Simulation summary

## scheelite strontium tungstate in I41/a
hybrid DFT (HSE06) results
magnetic moment: 0.00 Bohr magnetons per atom

## Sr4Cu3Mn2O4Se4 in Ibam
DFT (r2SCAN) results
magnetic moment: 0.00 Bohr magnetons per atom

## Dy2 S5 Zr1 in Pnma
DFT (r2SCAN) results
remark: 4f moments left out
magnetic moment: 0.00 Bohr magnetons per atom

## MnFeCo2 in Fm-3m
DFT (r2SCAN) results
magnetic moment: 2.28 Bohr magnetons per atom

## P3 Rb1 Zn4 in P4/mmm
r2SCAN+rVV10 results
magnetic moment: 0.00 Bohr magnetons per atom

## Al1 K1 Sb4 in Pnma
hybrid DFT (HSE06) results
magnetic moment: 0.00 Bohr magnetons per atom

## antifluorite lithium telluride
r2SCAN+rVV10 results
magnetic moment: 0.00 Bohr magnetons per atom

## C2 Er1 W1 in Pnma
DFT (r2SCAN) results
remark: 4f moments left out
magnetic moment: 0.00 Bohr magnetons per atom

## Al1 Dy1 Ni1 in P-62m
DFT (r2SCAN) results
remark: 4f moments left out
magnetic moment: 0.00 Bohr magnetons per atom
experiment: saturation moment per atom = 2 μB (Fe2P type, polycrystal, 4 K, spontaneous, extrapolated to zero field, magnetisation)

## B1 S5 Ta4 in C2/m
DFT (r2SCAN) results
magnetic moment: 0.00 Bohr magnetons per atom

## B2 Dy1 Fe2 in I4/mmm
DFT (r2SCAN) results
remark: 4f moments left out; the magnetic order is undecided
magnetic moment: 0.60 Bohr magnetons per atom

## As3Se2S in P-3m1
vdW-DF-cx results
magnetic moment: 0.00 Bohr magnetons per atom

## Bi3 In5 in I4/mcm
DFT (PBEsol) results
magnetic moment: 0.00 Bohr magnetons per atom

## Al1 C2 Hf4 in P63/mmc
r2SCAN+rVV10 results
magnetic moment: 0.00 Bohr magnetons per atom

## B4 Co4 Gd1 in P42/nmc
DFT (r2SCAN) results
magnetic moment: 1.07 Bohr magnetons per atom

## Cr1 La1 Mn1 O8 Sr3 in Amm2
r2SCAN+U results
magnetic moment: 0.00 Bohr magnetons per atom

## GdTiTaO6 (gadolinium titanium tantalate) in P312
DFT (r2SCAN) results
remark: the magnetic order is undecided
magnetic moment: 0.78 Bohr magnetons per atom

## elpasolite-type Rb2NaAlF6
DFT (r2SCAN) results
magnetic moment: 0.00 Bohr magnetons per atom

## Na4SiO4 in P-1
hybrid DFT (HSE06) results
magnetic moment: 0.00 Bohr magnetons per atom

## Ni3TeSe in R3
r2SCAN+rVV10 results
magnetic moment: 0.00 Bohr magnetons per atom

## Cu2 Sc1 Te3 in C2/m
r2SCAN+rVV10 results
magnetic moment: 0.00 Bohr magnetons per atom

## Bi2 Sn2 Te5 in P-3m1
HSE06+D3 results
magnetic moment: 0.00 Bohr magnetons per atom

## Tm3Sc2Al3O12 in Ia-3d
DFT (r2SCAN) results
remark: 4f moments left out
magnetic moment: 0.00 Bohr magnetons per atom

## Cd2Nb2O7 in Fd-3m
hybrid DFT (HSE06) results
magnetic moment: 0.00 Bohr magnetons per atom

## Ba3SbO in Pm-3m
r2SCAN+rVV10 results
magnetic moment: 0.00 Bohr magnetons per atom

## SrCa(CO3)2 in Pmc21
DFT (r2SCAN) results
magnetic moment: 0.00 Bohr magnetons per atom

## Pd4Cu in I4/mmm
DFT (r2SCAN) results
remark: the magnetic order is undecided
magnetic moment: 0.21 Bohr magnetons per atom

## Cu1 Lu1 S2 in P3m1
DFT (r2SCAN) results
magnetic moment: 0.00 Bohr magnetons per atom

## C3 Hf1 Ti2 in Immm
DFT (r2SCAN) results
magnetic moment: 0.00 Bohr magnetons per atom

## Sc3Co2Ge3 in Cmcm
r2SCAN+rVV10 results
magnetic moment: 0.00 Bohr magnetons per atom

## β-zirconium
DFT (r2SCAN) results
magnetic moment: 0.00 Bohr magnetons per atom

## Cu2 Sb2 Sr1 in I4/mmm
DFT (r2SCAN) results
magnetic moment: 0.00 Bohr magnetons per atom